Calculated properties

Compound, Symmetry, System, Method, Result
Rb3K3PbBr8, R-3m, -, r2SCAN+rVV10, Bader partial charge averaged over Rb sites 0.84 e; Bader partial charge averaged over K sites 0.84 e; Bader partial charge averaged over Pb sites 1.18 e; Bader partial charge averaged over Br sites -0.78 e
LaNi3Al9, R32, -, r2SCAN, interband part of Im ε(ω) at a photon energy of 0.5 eV 26; interband part of Im ε(ω) at a photon energy of 0.75 eV 15; interband part of Im ε(ω) at a photon energy of 1 eV 17; interband part of Im ε(ω) at a photon energy of 1.25 eV 22; interband part of Im ε(ω) at a photon energy of 1.5 eV 23; interband part of Im ε(ω) at a photon energy of 2 eV 26
Mo2SbS2, "P21/m, monoclinic", -, r2SCAN, single-crystal elastic constant C46 8.2 GPa
BaLaAl2Ge, "Cmcm, orthorhombic", -, r2SCAN, shortest Al–Ge bond length 2.53 Å; minimum Al–Al interatomic distance 2.56 Å; shortest Ba–Ge bond length 3.35 Å; shortest La–Al bond length 3.38 Å
B2 ScAl, -, -, r2SCAN, mean Bader basin volume V_Bader of Sc 12.6 Å³; mean Bader basin volume V_Bader of Al 25.7 Å³
NbNi2Ir, "P4/mmm, tetragonal", 193Ir Mössbauer resonance, r2SCAN, iridium isomer shift referenced to metallic iridium 1.27 mm/s
SrZn2F6, "P-31m, trigonal", -, r2SCAN shifted to the HSE06 gap, refractive index in the long-wavelength limit 1.45; electronic part of the relative permittivity (εel) 2.10; index of refraction at 589 nm 1.45; birefringence in the long-wavelength limit 0.007; birefringence at a wavelength of 589 nm 0.007; Abbe number (νd) 98
LaAuAl4, "Cmcm, orthorhombic", -, r2SCAN, mean Bader basin volume V_Bader of La 22.6 Å³; mean Bader basin volume V_Bader of Au 34.8 Å³; mean Bader basin volume V_Bader of Al 15.6 Å³
cubic double perovskite Ba2YIrO6, -, -, r2SCAN, ωp 1.83 eV; rms band velocity at the Fermi level 2.42 ×10⁵ m/s; bulk resistivity × electron mean free path 38.4 ×10⁻¹⁶ Ω m²; transport spin polarization Pt -100 %
Fr2NpF6, "P-3m1, trigonal", -, HSE06, calculated lowest direct bandgap 4.15 eV
CsCl-type NpAs, Pm-3m, -, r2SCAN, Np 6d orbital occupancy per atom 2.3; Np 5f orbital occupancy per atom 4.1; mean energy of the filled neptunium 5f states measured from the Fermi level -1.38 eV; As 4s orbital occupancy per atom 1.5; mean energy of the filled arsenic 4s states measured from the Fermi level -10.68 eV; As 4p orbital occupancy per atom 3.5
MnSb2S4, C2/m, -, r2SCAN+rVV10, max. atomic-sphere spin moment ms 4.29 μB